TM predicts that cobalt incorporated on the platinum sublattice (site 1 of 2) in Ti6Pt7Al16 (Fm-3m) (1/7 substitution) has a density of states within about 0.4 eV of the Fermi level of 0.365 states/eV per atom.
rev-vdW-DF2 predicts that Ta3NbS8 (R3m) (remark: doubtful: the cells may differ in a second way, such as a distortion that only some of them made, so their differences needn't come from the stated change) has a density of states within about 0.4 eV of the Fermi level of 0.653 states/eV per atom and an energy of mixing from TaS2 and NbS2 in the R3m structure of -2.004 meV/atom.
r2SCAN meta-GGA gives iron incorporated on the manganese sublattice in Zr2VMnGe2 (P-4m2) (1/4 substitution) (remark: doubtful) a density of states within about 0.4 eV of the Fermi level of 0.527 states/eV per atom, a spin polarisation near the Fermi level of -2.06 %, a net spin moment of the cell of 4.941 μB and a largest spin moment on one atom of 3.340 μB.
r2SCAN+SOC gives titanium incorporated on the tantalum sublattice in Ta2Ir2Au (P4/mbm) (Ti doping level: 12.5%) a density of states within about 0.4 eV of the Fermi level of 0.538 states/eV per atom.